First-principles data

Task: estimate the MACE-MPA-0 (machine-learned potential) result for a (101) slab of tetragonal Ca3N6W2 [I4/mmm] (slab thickness = 3.8 Å).
Answer: surface energy 0.97 J/m²

Q: What does r²SCAN give for the neutral point defect Sr_Pb in tetragonal O5PbSr4 [I4] (40-atom cell, chemical potentials of the pure elements)?
A: The formation energy is -3.46 eV.

Task: estimate the r²SCAN result for a neutral Hf vacancy (site 2 of 3) in Hf3ZrTi2N6 [P1] (36-atom cell).
Answer: density of states within about 0.4 eV of the Fermi level 0.306 states/eV per atom

Task: estimate the r²SCAN result for the neutral point defect Vac_As in tetragonal As2HfNi7 [I4/mmm] (50-atom simulation cell).
Answer: density of states within about 0.4 eV of the Fermi level 0.447 states/eV per atom

Q: What does r²SCAN give for monoclinic Hf3N4Ti2Zr [Cm]?
A: The formation energy is -1.68 eV per atom.

Task: estimate the HSE result for beta2-F6Na2Th.
Answer: lattice constant a 6.015 Å and lattice constant c 3.841 Å
When it is measured, a = 5.99, c = 3.81 Å (β2, hexagonal).

Q: What does r²SCAN give for Fe2Al [I4/mmm]?
A: The volume is 12.4 Å³ per atom.

Task: estimate the r²SCAN+rVV10 result for the point defect Te_Bi in tetragonal Bi2MgO6 [P42/mnm] (sublattice concentration 1/8).
Answer: substitution energy -1.14 eV

Task: estimate the HSE result for the (100) surface of Ag8Sb [I4/mmm] (4.3 Å film).
Answer: work function 3.92 eV

Q: What does r²SCAN give for a neutral O vacancy (site 3 of 4) in Hf2TaNbO8 [Cmm2] (24-atom cell)?
A: The mean outward shift of the defect site's first shell of neighbours is -0.144 Å and the largest shift of a host atom is 0.319 Å.

Task: estimate the r²SCAN result for the (100) surface of Li5CuO4 [C2/m] (8.9 Å film).
Answer: ionization potential 5.68 eV

Task: estimate the HSE result for a (11-20) slab of rhombohedral Cd2MgS4Zn [R3m] (slab thickness = 6.0 Å).
Answer: calculated smallest direct gap 3.198 eV